Within r²SCAN, SiC (carborundum) (P-6m2, no. 187) is found to have a calculated density of 3.043 g/cm^3, a mean nearest-neighbour (NN) spacing of 1.768 angstrom, an a of 3.070 angstrom, a unit cell dimension c of 5.361 angstrom and a mean distance d_avg of the 4 nearest atoms from the C site of 1.831 angstrom. In experiments on SiC (mixed 4H and 6H, P63mc), the density is 3.21 g/cm³ (ceramic, sintered with 1.5 wt% C added, about 0.6 wt% O in powder).
Within LDA, Zn2PF (P-6m2) is found to have a lowest zone-centre optic mode frequency (negative when imaginary) of -59.71 cm^-1.
W4SeS7 (Cm) (-2.4% biaxial strain in the (100) plane) was studied in PBE+D3(BJ), where its volume equals 17.0 Å^3/atom.
Within PBE, ordered Ge₀.₅Si₀.₅O₂ (Cc, no. 9) (-2.4% equibiaxial strain in (001)) is found to have a conduction-band effective mass of 0.55 m₀.
Within GLLB-SC, cadmium dolomite (CdMgC₂O₆) (+1.8% shear deformation between [1-100] and [0001]) is found to have a conduction-band effective mass of 0.87 m₀.
MgSiO₃ (magnesium metasilicate) (Imm2, no. 44) (initial space group Imm2) was studied in MS2, where its conduction-band effective mass equals 0.37 m₀.
Within HSEsol, ScInN2 (P4/mmm) is found to have a computed smallest valence-to-conduction band gap at the same k-point of 1.700 eV.
Al₂Hf₅C₃ (R-3m, no. 166) (-3.6% uniaxial deformation along [11-20], cell otherwise fixed) was studied in PBE, where its mean nearest-neighbour (NN) spacing equals 2.378 angstrom, its minimum distance from Hf to its nearest neighbors equals 2.201 angstrom and its largest Hf–ligand distance in the first coordination shell equals 2.348 angstrom.
Rb3B2V3O12 (P31m) was studied in PBE+U, where its enthalpy of formation equals -2.46 eV/atom.
Within PBE+U, TaErC₂ (R-3m, no. 166) is found to have a magnetization M of 0.75 μB/atom.
KH₂PO₃Te (Cm, no. 8) (uniaxially strained by +2.4% along [010]) was studied in PBEsol, where its computed band gap equals 2.93 eV.
Within PBE+U, TlV₄O₈ (P1, no. 1) is found to have an enthalpy of formation of -2.34 eV/atom.